With r2SCAN, we obtain for AgBa₂SbO₆ (I4/m) a 11 component of the elastic stiffness tensor in Voigt notation of 216 GPa, a 12 component of the elastic stiffness tensor in Voigt notation of 83.4 GPa, a 13 component of the elastic stiffness tensor in Voigt notation of 82.9 GPa, a 33 component of the elastic stiffness tensor in Voigt notation of 123 GPa, a 44 component of the elastic stiffness tensor in Voigt notation of 26.2 GPa and a 66 component of the elastic stiffness tensor in Voigt notation of 90.3 GPa. With r2SCAN, we obtain for AlIr₂Zr₂ (Immm) a 11 component of the elastic stiffness tensor in Voigt notation of 261 GPa, a 12 component of the elastic stiffness tensor in Voigt notation of 124 GPa, a 13 component of the elastic stiffness tensor in Voigt notation of 171 GPa, a 22 component of the elastic stiffness tensor in Voigt notation of 380 GPa, a 23 component of the elastic stiffness tensor in Voigt notation of 96.2 GPa and a 33 component of the elastic stiffness tensor in Voigt notation of 251 GPa. With r2SCAN, we obtain for Nb5Rh4Ir (P4/mmm) a 11 component of the elastic stiffness tensor in Voigt notation of 397 GPa, a 12 component of the elastic stiffness tensor in Voigt notation of 138 GPa, a 13 component of the elastic stiffness tensor in Voigt notation of 182 GPa, a 33 component of the elastic stiffness tensor in Voigt notation of 405 GPa, a 44 component of the elastic stiffness tensor in Voigt notation of 112 GPa and a 66 component of the elastic stiffness tensor in Voigt notation of 32.5 GPa. Calculations on Ca2CrTiO6 (P21/c) with r2SCAN+U yield a 44 component of the elastic stiffness tensor in Voigt notation of 122 GPa, a 55 component of the elastic stiffness tensor in Voigt notation of 114 GPa, a 66 component of the elastic stiffness tensor in Voigt notation of 110 GPa, a 15 component of the elastic stiffness tensor in Voigt notation of -5.7 GPa, a 25 component of the elastic stiffness tensor in Voigt notation of 1.5 GPa and a 35 component of the elastic stiffness tensor in Voigt notation of 0.2 GPa. With r2SCAN+U, we obtain for CoYF₆ (C2) a 11 component of the elastic stiffness tensor in Voigt notation of 58.8 GPa, a 12 component of the elastic stiffness tensor in Voigt notation of 26.1 GPa, a 13 component of the elastic stiffness tensor in Voigt notation of 39.6 GPa, a 22 component of the elastic stiffness tensor in Voigt notation of 60.7 GPa, a 23 component of the elastic stiffness tensor in Voigt notation of 37.5 GPa and a 33 component of the elastic stiffness tensor in Voigt notation of 110 GPa. Calculations on Na₂VO₆P (P2₁/c) with r2SCAN yield a 11 component of the elastic stiffness tensor in Voigt notation of 61.0 GPa, a 12 component of the elastic stiffness tensor in Voigt notation of 27.4 GPa, a 13 component of the elastic stiffness tensor in Voigt notation of 17.4 GPa, a 22 component of the elastic stiffness tensor in Voigt notation of 51.0 GPa, a 23 component of the elastic stiffness tensor in Voigt notation of 19.3 GPa and a 33 component of the elastic stiffness tensor in Voigt notation of 32.3 GPa. Calculations on C₂₉H₃₃BNO₂P (P1) with r2SCAN+rVV10 yield a 11 component of the elastic stiffness tensor in Voigt notation of 13.7 GPa, a 12 component of the elastic stiffness tensor in Voigt notation of 8.6 GPa, a 13 component of the elastic stiffness tensor in Voigt notation of 11.5 GPa, a 22 component of the elastic stiffness tensor in Voigt notation of 15.7 GPa, a 23 component of the elastic stiffness tensor in Voigt notation of 7.4 GPa and a 33 component of the elastic stiffness tensor in Voigt notation of 15.5 GPa. Calculations on Ir₃CoV₄ (I4/mmm) with r2SCAN yield a 11 component of the elastic stiffness tensor in Voigt notation of 324 GPa, a 12 component of the elastic stiffness tensor in Voigt notation of 199 GPa, a 13 component of the elastic stiffness tensor in Voigt notation of 202 GPa, a 33 component of the elastic stiffness tensor in Voigt notation of 398 GPa, a 44 component of the elastic stiffness tensor in Voigt notation of 140 GPa and a 66 component of the elastic stiffness tensor in Voigt notation of 181 GPa. Calculations on Sc₈C₂N₃ (C2/m) with r2SCAN yield a 46 component of the elastic stiffness tensor in Voigt notation of -11.1 GPa. With r2SCAN, we obtain for Ga₂Zn₉Mg₃ (Immm) a 44 component of the elastic stiffness tensor in Voigt notation of 15.4 GPa, a 55 component of the elastic stiffness tensor in Voigt notation of 14.1 GPa and a 66 component of the elastic stiffness tensor in Voigt notation of 28.2 GPa. With r2SCAN, we obtain for CoFe₄V (P4/mmm) a 11 component of the elastic stiffness tensor in Voigt notation of 266 GPa, a 12 component of the elastic stiffness tensor in Voigt notation of 125 GPa, a 13 component of the elastic stiffness tensor in Voigt notation of 113 GPa, a 33 component of the elastic stiffness tensor in Voigt notation of 264 GPa, a 44 component of the elastic stiffness tensor in Voigt notation of 110 GPa and a 66 component of the elastic stiffness tensor in Voigt notation of 120 GPa. Calculations on Tc₂CuTlO₈ (C2/m) with r2SCAN yield a 11 component of the elastic stiffness tensor in Voigt notation of 36.1 GPa, a 12 component of the elastic stiffness tensor in Voigt notation of 17.8 GPa, a 13 component of the elastic stiffness tensor in Voigt notation of 8.8 GPa, a 22 component of the elastic stiffness tensor in Voigt notation of 66.5 GPa, a 23 component of the elastic stiffness tensor in Voigt notation of 26.4 GPa and a 33 component of the elastic stiffness tensor in Voigt notation of 35.8 GPa.